triclinic Cu4AlGa3Se2Te6 (#1)
functional: N12
remark: doubtful: it includes the strain energy of another functional's geometry
ΔE_f: -0.3 eV/atom

SrSi2-type BaSi2, Tl at the Si position, substitution level 1/32
functional: DFT (PBEsol)
unit cell dimension a: 6.691 Å
average distance from the dopant site to its 3 nearest neighbors: 2.662 Å
relative change in volume per atom: 1.450 %